Formula  System  Theory  Remark  Result
the reactant complex of the gas-phase protolysis Ti(CH3)Cl3 + HCOOH → Ti(HCOO)(CH3)Cl2 + HCl  singlet  ωB97X-D3(BJ)  -  entropy at 298 K and 1 bar relative to the separated reactants -155.8 J/(mol K); total Hirshfeld charge on the first reactant's atoms -0.17 e
intermediate of the gas-phase ligand exchange Mo(N(CH3)2)4 + SiH2I2 → Mo(N(CH3)2)3I + SiH2IN(CH3)2  singlet state, after bond formation but before bond cleavage  ωB97X-D3(BJ) (ωB97X-V for some structures)  -  entropy at 298 K and 1 bar relative to the separated reactants -202.7 J/(mol K)
intermediate complex in the ligand exchange Ti(CH<sub>3</sub>)Cl<sub>3</sub> + Al(C<sub>2</sub>H<sub>5</sub>)<sub>3</sub> → Ti(C<sub>2</sub>H<sub>5</sub>)Cl<sub>3</sub> + Al(C<sub>2</sub>H<sub>5</sub>)<sub>2</sub>(CH<sub>3</sub>) in the gas phase  singlet state, after bond formation but before bond cleavage  ωB97X-D3(BJ)  -  entropy at 298 K and 1 bar relative to the separated reactants -217.7 J/(mol K); Ti-Al distance (additional bond between the two reactants) 2.49 Å; Ti-Al Mayer bond order (additional bond between the two reactants) 0.34; Ti-C distance (additional bond between the two reactants) 2.44 Å; Ti-C Mayer bond order (additional bond between the two reactants) 0.50; total Hirshfeld charge on the first reactant's atoms -0.18 e
pre-reaction complex for the gas-phase abstraction reaction Ti(CH<sub>3</sub>)Cl<sub>3</sub> + CH<sub>3</sub> → Ti(CH<sub>3</sub>)Cl<sub>2</sub> + CH<sub>3</sub>Cl  spin multiplicity 2  ωB97X-D3(BJ)  -  entropy at 298 K and 1 bar relative to the separated reactants -129.8 J/(mol K); Ti-C distance (additional bond between the two reactants) 2.84 Å; Ti-C Mayer bond order (additional bond between the two reactants) 0.22; total Hirshfeld charge on the first reactant's atoms -0.09 e; net spin population on the first reactant's atoms 0.15
the product complex of the gas-phase protolysis Rh(acac)(cod) + (CH3)3CNH2 → Rh((CH3)3CNH)(cod) + Hacac  singlet; Hacac: acetylacetone (enol), acac: acetylacetonate, cod: 1,5-cyclooctadiene  ωB97X-D3(BJ)  -  entropy at 298 K and 1 bar relative to the separated reactants -181.3 J/(mol K); total Hirshfeld charge on the first reactant's atoms 0.15 e
the reactant complex of the gas-phase oxidative addition Cu(acac) + SiH2Cl2 → Cu(SiH2Cl)(acac)Cl  singlet; acac: acetylacetonate  ωB97X-D3(BJ)  -  entropy at 298 K and 1 bar relative to the separated reactants -169.9 J/(mol K); O-Si distance (additional bond between the two reactants) 1.95 Å; O-Si Mayer bond order (additional bond between the two reactants) 0.48; total Hirshfeld charge on the first reactant's atoms 0.18 e
pre-reaction complex of the gas-phase ligand exchange TiH<sub>3</sub>Cl + AlH<sub>3</sub> → TiH<sub>4</sub> + AlH<sub>2</sub>Cl  S = 0  ωB97X-D3(BJ)  -  entropy at 298 K and 1 bar relative to the separated reactants -143.8 J/(mol K); Ti-Al distance (additional bond between the two reactants) 2.47 Å; Ti-Al Mayer bond order (additional bond between the two reactants) 0.61; Ti-H distance (additional bond between the two reactants) 1.90 Å; Ti-H Mayer bond order (additional bond between the two reactants) 0.38; H-Al distance (additional bond between the two reactants) 1.65 Å
product complex of the gas-phase ligand exchange BHBr2 + BH3 → BH2Br + BH2Br  S = 0  ωB97X-D3(BJ)  -  entropy at 298 K and 1 bar relative to the separated reactants -154.2 J/(mol K); B-B distance (additional bond between the two reactants) 1.76 Å; B-B Mayer bond order (additional bond between the two reactants) 0.39; B-H distance (additional bond between the two reactants) 1.32 Å; B-H Mayer bond order (additional bond between the two reactants) 0.48; total Hirshfeld charge on the first reactant's atoms -0.03 e
the product complex of the gas-phase ligand exchange Co(CH2CHCH2)(CO)3 + SiCl4 → CoCl(CO)3 + SiCl3CH2CHCH2  singlet  ωB97X-D3(BJ) (ωB97X-V for some structures)  -  entropy at 298 K and 1 bar relative to the separated reactants -155.8 J/(mol K)
the reactant complex of the gas-phase ligand exchange PtH3F3 + AlH3 → PtH4F2 + AlH2F  triplet  ωB97X-D3(BJ)  a species has a lower, rearranged form  entropy at 298 K and 1 bar relative to the separated reactants -170.6 J/(mol K)
entrance complex for the Zn(CH<sub>3</sub>CH)(C<sub>2</sub>H<sub>5</sub>) + HCl abstraction channel of the gas-phase Cl + Zn(C<sub>2</sub>H<sub>5</sub>)<sub>2</sub> reaction  spin multiplicity 2  ωB97X-D3(BJ)  -  entropy at 298 K and 1 bar relative to the separated reactants -101.6 J/(mol K); Zn-Cl distance (additional bond between the two reactants) 2.14 Å; Zn-Cl Mayer bond order (additional bond between the two reactants) 0.98; total Hirshfeld charge on the first reactant's atoms 0.35 e; net spin population on the first reactant's atoms 0.97
precursor complex for gas-phase protolysis, MoO<sub>2</sub>I<sub>2</sub> + (CH<sub>3</sub>)<sub>3</sub>CNH<sub>2</sub> → MoO<sub>2</sub>((CH<sub>3</sub>)<sub>3</sub>CNH)I + HI  S = 0  ωB97X-D3(BJ)  -  entropy at 298 K and 1 bar relative to the separated reactants -181.5 J/(mol K); total Hirshfeld charge on the first reactant's atoms -0.27 e